First-principles data

crystal  space group  system  theory  remark  result
InGaZnO4  P2/m, no. 10  substitutional Al impurity at the Ga site paired with interstitial O, Ga and Zn ordered in rows, charge 0, Cs symmetry, atom: the defect's Al, with 5 O as neighbours  r2SCAN meta-GGA  -  single-atom (Einstein) wavenumber (stiffest axis, with all other atoms held) 498 cm-1; single-atom (Einstein) wavenumber (middle axis, with all other atoms held) 478 cm-1; single-atom (Einstein) wavenumber (softest axis, with all other atoms held) 459 cm-1
an extra Cu atom in amorphous SiO2 of low density  -  charge 0, mean over cells' lowest sites  PBEsol on r²SCAN geometries  not checked against measurements; the glass is a bond-switching model  solution energy (against bulk Cu) 3.62 eV; solution energy (against a free Cu atom) -0.46 eV
the transition state of the gas-phase reaction Mo(MeCp)(CO)2(NO) + SiH(NH2)3 → MoH(CO)2(NO) + Si(NH2)3(cyclo[C(CH3)CHCHCHCH])  -  singlet path; second reactant: a molecular model of a hydride on nitride; surface modeled: silicon nitride  ωB97X-D3(BJ)  another of the model's groups binds in the highest saddle, which may lie too low  Mo-C distance (breaking bond) 2.47 Å; Mo-C Mayer bond order (breaking bond) 0.54; Si-H distance (breaking bond) 1.62 Å; Si-H Mayer bond order (breaking bond) 0.59; Mo-H distance (forming bond) 1.92 Å; Mo-H Mayer bond order (forming bond) 0.36
gaseous W(CO)(PH3)⁺  -  sextet, cation of: carbonyl(phosphine)tungsten  B2GP-PLYP-D3(BJ)//ωB97X-D3(BJ)  -  electronic energy of the quartet relative to the sextet 0.07 eV
bare Mo(110)  -  C atom (bonded to O and Ru, and to 3 Mo of the surface; one of 3 alike) of intact adsorbed tricarbonyl(1,3-cyclohexadiene)ruthenium, coverage 0.89 per nm²  RPBE ΔSCF on r²SCAN+rVV10 geometries  its lab check passed, but had no case like this  core-level C 1s binding energy (from the Fermi level, calibrated to one measured line) 284.80 eV
4H-SiC  -  F interstitial, minimum-energy configuration at every charge state  r2SCAN meta-GGA  not checked against measurements  lowest principal value of the elastic dipole (positive if it expands the crystal) (charge -1, Fermi level at the valence band top) 11.2 eV; middle principal value of the elastic dipole (positive if it expands the crystal) (charge -1, Fermi level at the valence band top) 11.2 eV; highest principal value of the elastic dipole (positive if it expands the crystal) (charge -1, Fermi level at the valence band top) 16.0 eV
WSe2(1L)/Ga2Se3(1L) stack (polar Ga2Se3, α-In2Se3 prototype)  -  (2×2)/(√3×√3)R30° supercell, polar layer strained to match, polarization pointing toward WSe2 on its tetrahedral side  r²SCAN+rVV10  not checked against measurements  valence band offset (WSe2's edge minus the polar layer's) -0.122 eV; valence band edge of WSe2 relative to the vacuum below the polar layer -6.569 eV; conduction band offset (WSe2's edge minus the polar layer's) 0.118 eV; conduction band edge of WSe2 relative to the vacuum below the polar layer -4.873 eV
monoclinic ZrO2  -  substitutional Cl impurity at the O site, minimum-energy configuration at every charge state  r2SCAN meta-GGA  the supercell may bias an open shell's anisotropy; not checked against measurements  slope of the formation energy with tensile biaxial strain in the (001) plane (charge 0) -232 meV/%; slope of the formation energy with tensile strain under uniaxial stress along [100] (charge 0) -13 meV/%
CH3CH2OH/Ir(111)  -  -  optB88-vdW//rev-vdW-DF2  the same calculation in rev-vdW-DF2 missed its lab check  adsorption energy (negative if bound) -0.83 eV; formation energy (against CH4(g), H2O(g) and H2(g)) 0.82 eV
amorphous In-Ga-Zn-O (In:Ga:Zn = 1:1:4)  -  Zn atom (bonded to 4 O at 1.91 to 2.00 Å), defect-free, melt-quenched sample 1  r2SCAN meta-GGA  such values missed their lab check; a learned potential made the glass  quadrupole coupling C_Q of ⁶⁷Zn -13.9 MHz; field-gradient asymmetry η 0.83
a-InGaZnO (In:Ga:Zn = 5:1:6) with one O atom replaced by N  -  E_F at the CBM, chemical potentials referenced to ½N2 and ½O2  r2SCAN meta-GGA  a learned potential made the glass; not checked against measurements, and a related check on crystals missed; a single hole may be bound too weakly  standard deviation over sites of the formation energy (charge 0) 0.16 eV
Ir6 cluster on a (101)-oriented α-cristobalite SiO2 substrate with an areal density of 4.9 Si-CH3/nm²  -  most favorable stacked or standing-up configuration  r²SCAN+rVV10  -  shortest Ir-Ir distance within the cluster 2.30 Å; shortest distance to a surface H atom 1.87 Å; net Bader charge on the cluster -0.03 e; net Hirshfeld spin moment on the cluster 5.6 μB; adhesion energy against the free cluster frozen in this shape (positive if bound) 1.31 eV
the gas-phase reaction SeI → Se + I  -  -  PBE0-D3(BJ)  spin-orbit coupling is treated only roughly  Se-I distance to the leaving ligand in the reactant 2.440 Å; total Wiberg-Mayer bond order to the leaving ligand 1.29; relaxed force constant of the bond that breaks 226 N/m; Bader charge on the leaving ligand in the reactant 0.04 e; electronic dissociation energy to unrelaxed fragments 230 kJ/mol
gaseous FeCpMe(CO)  -  name: carbonyl(cyclopentadienyl)(methyl)iron  PBE0-D3(BJ)//ωB97X-D3(BJ)  the singlet is spin-contaminated, so the true gap is probably about twice this  electronic energy of the singlet relative to the triplet 0.41 eV
oxygen-deficient Y-doped rutile TiO2 (2 Ti-site Y and 1 O vacancy in 8 f.u.)  -  most stable candidate in the search, (101) layer of P1 symmetry locked in plane to the MoO2 lattice, rutile prototype axes  DFT (PBEsol)  not checked against measurements  lattice constant a 4.680 Å; lattice constant b 4.855 Å; lattice constant c 3.118 Å; volume per formula unit 35.19 Å³; largest deviation of a cell angle from 90° 6.6 degrees
free-standing α-PbO2-type (Pbcn) TiO2(001) slab with 2 cation layers  -  indices based on a 4.5 × 5.5 × 4.9 Å unit cell, bare surfaces  r²SCAN on r²SCAN+rVV10 geometries  not checked against measurements; the film left that phase as it relaxed, and what it became depends on the search  excess energy per surface area (mean of both faces, relative to the crystal) 1.130 J/m²; magnitude of the difference between its faces' vacuum levels 0.00 eV
Zr–N bond cleavage in Zr(OH)3-NHZr(OH)3 (a cluster model of an oxidized zirconium nitride surface) by HF in aqueous solution  -  3 additional explicit H₂O, etchant at 1 mol L⁻¹, path starting with binding of the new group at the metal center  ωB97M-V/C-PCM//B3LYP-D4  this method missed its lab check; includes the metal's uptake of water; the metal may hold too few waters; forms with a further bridge, which can be much lower, were left out  Gibbs energy of the reactant complex relative to the separated reactants (25 °C) -184.1 kJ/mol; Gibbs energy of the first transition state relative to the separated reactants (Zr-F forms, 25 °C) -166.5 kJ/mol; Gibbs energy of the intermediate relative to the separated reactants (with the bond whole and a new group other than water on the metal, 25 °C) -224.9 kJ/mol; Gibbs energy of the product complex relative to the separated reactants (25 °C) -285.2 kJ/mol
amorphous In-Ga-Zn-O (In:Ga:Zn = 3:1:1)  -  O atom (of a hydroxyl; neighbours In at 2.27 Å (which has 6 O), In at 2.28 Å (6 O), In at 2.62 Å (6 O); H at 0.972 Å; 0.97 Å from the defect) at interstitial H (charge +1; as a hydroxyl; nearest metals In at 2.6 Å, In at 2.6 Å, In at 3.0 Å, Ga at 3.2 Å and In at 3.8 Å)  r²SCAN with a full core hole  such values missed their lab check; a learned potential made the glass  shift of the onset of the O K-edge absorption (relative to the same atom without the defect) 1.82 eV; shift of the centroid of the O K-edge absorption (relative to the same atom without the defect) 0.72 eV
an isolated pair of neutral Cl atoms  -  lowest electronic state found, classical scattering by the repulsive part of the potential, by centre-of-mass energy  scalar-relativistic MP2  not checked against measurements  momentum-transfer cross section (at 100 eV) 3.29 Å²; momentum-transfer cross section (at 300 eV) 1.92 Å²; momentum-transfer cross section (at 1000 eV) 0.829 Å²
disordered RuO2 on Ru(0001) with an OH density of 3.8 nm⁻² (ruthenium native-oxide model)  -  reaction O-[C3H9Si]* + HfCl4 → O-HfCl3* + [C3H9Si]Cl at a full inhibitor layer of (dimethylamino)trimethylsilane (bound by SiMe3(NMe2) + H* → SiC3H9* + C2H7N; 2.5 per nm²), 1.57 nm² slab cell, gas phase at 10 Pa  transition-state theory on optB88-vdW//r²SCAN+rVV10  not checked against measurements; its electronic state is in doubt; one patch of a glass that a learned potential made; with estimated vibrations  log10 of the net rate per site in s⁻¹, ignoring competing reactions (150 °C) -27.4; log10 of the net rate per site in s⁻¹, ignoring competing reactions (250 °C) -22.5; log10 of the net rate per site in s⁻¹, ignoring competing reactions (350 °C) -19.2
SiHBr3 adsorbate on the Si termination of hexagonal MoSi2(10-11)  -  -  r²SCAN+rVV10//rev-vdW-DF2  the same calculation in rev-vdW-DF2 missed its lab check on binding energies  harmonic free energy of adsorption at 10 Pa (200 °C) 0.77 eV; harmonic free energy of adsorption at 10 Pa (300 °C) 1.02 eV; harmonic free energy of adsorption at 10 Pa (400 °C) 1.27 eV
Si–O bond cleavage in Si(OSiH3)2(OH)-OSiH3 (a cluster model of SiO2) by HF2⁻ in aqueous solution  -  microsolvated by 3 extra waters, 1 mol/L etchant, associative route  r²SCAN-D4/SMD//B3LYP-D4  this method missed its lab check; the change with temperature is unreliable  log10 of the Eyring rate per bond in s⁻¹ (80 °C, 1 mol/L of etchant) 5.2
3C-SiC (F-43m) with Al on 6.25% of the C sites (3.0×10²¹ cm⁻³)  -  periodic array of neutral dopants, at the undoped r2SCAN lattice, no spin-orbit coupling  HSE06 on r²SCAN geometries  not checked against measurements  shift of the conduction band edge on doping (aligned at the host's cores) 0.027 eV; spectral weight kept by the conduction band edge 93 %; share of the conduction band edge on Al 4.8 %; spin splitting of the conduction band edge (minority minus majority) 0.038 eV
anatase-type TiO2 containing 2 interstitial H and 1 Ti-site Sr for every 16 formula units  -  space group C2, lowest-energy configuration sampled, fully relaxed at zero pressure, a ≤ b in the parent anatase frame, single domain, strain held fixed, 0 K  DFT (PBEsol)  the same calculation in r2SCAN+rVV10 missed its lab check  mean static permittivity 40.2; static permittivity along a 45.9; static permittivity along b 45.9; static permittivity along c 28.7
(2×1) Ge(100) with one hydrogen atom chemisorbed on each atom of the surface dimers  -  etch step (*Ge)2(*GeH)GeH + HF(g) → (*Ge)2(*GeH)GeF + H2(g) (HF replacing H), in-plane cell area of 1.28 nm²  HSE06-D3(BJ)//r²SCAN+rVV10  its k-points omit Γ, so the gap may be too wide  lowest unoccupied level of the slab (after the step, with any gaseous product gone, relative to vacuum) -3.66 eV
gas-phase ion-pair formation e⁻ + BMeEt → BMe⁺ + C2H5⁻ + e⁻  -  -  ωB97M-V//ωB97X-D3(BJ)  not checked against measurements  thermochemical threshold energy at 0 K 12.00 eV
OH(a) → H(a) + O(a) dissociation step on the Pt(111) facet  -  -  rev-vdW-DF2  -  O-H distance in the transition state (breaking bond) 1.64 Å; magnitude of the transition state's imaginary frequency (rigid slab) 758 cm-1; net Bader charge on the adsorbate in the transition state -0.49 e; zero-point correction to the forward barrier -0.15 eV
Si2N2O  Cmc21, no. 36  vacancy on the Si sublattice, spin-polarized, total moment 1 μB at charge state -1 and 0 μB at charge state -2, not the lowest-energy structure but a metastable one at charge state -1  HISS  one charge is never the lowest (negative U); such values missed their lab check  emission width at 0 K (electron capture at charge -1) 0.72 eV; emission width at 0 K (hole capture at charge -2) 0.70 eV
bixbyite In2O3  Ia-3  Se on O's site, charge 0, atom: O with 4 In at 2.14 to 2.28 Å, 2.8 Å from the defect  HSE06 ΔSCF on r²SCAN geometries  such values missed their lab check  core-level O 1s binding-energy shift (relative to the perfect crystal) -0.32 eV
substitutional Na on the Ti site in amorphous Ti42Si8N50  -  unweighted average over sites  RPBE on r²SCAN geometries  not checked against measurements; a learned potential made the glass; some hops differ from the host atom's; some hops don't start from their lowest state; sites were chosen for an easy hop of the host's atom  binding energy to a neighbouring Ti vacancy (positive if they attract) -0.29 eV
gas-phase reaction [InH2F]2 → 2 InH2F  -  -  a collision-limit estimate on r²SCAN-D4//PBE0-D3(BJ)  not checked against measurements  log10 of an upper bound on the high-pressure rate constant in s⁻¹ (200 °C) -3.5; log10 of an upper bound on the high-pressure rate constant in s⁻¹ (300 °C) 0.2; log10 of an upper bound on the high-pressure rate constant in s⁻¹ (400 °C) 2.8
gas-phase reaction SnMe3(NEtMe) → SnMe3(NHMe) + C2H4  -  -  transition-state theory on r²SCAN-D4//PBE0-D3(BJ)  not checked against measurements  log10 of the high-pressure rate constant in s⁻¹ (200 °C) -13.0; log10 of the high-pressure rate constant in s⁻¹ (300 °C) -8.4; log10 of the high-pressure rate constant in s⁻¹ (400 °C) -5.1